Computed values

According to r²SCAN, Ru2MgY2 (No. 71) has a states at the Fermi level of 0.69 per eV per atom.
According to r²SCAN, Co2MgSc6 (No. 71) has a shear modulus of 24.1 GPa, a Young's modulus of 64.5 GPa, a Poisson ratio of 0.34, a density of 3.71 g/cm³, a hydrostatic bulk modulus of 65.8 GPa and a universal anisotropy index of 0.81.